When MnP-type molybdenum monoarsenide is calculated with DFT-PBE, the near-Fermi-level density of states (DOS, window half-width ≈ 0.2 eV) is 0.618 states/eV per atom.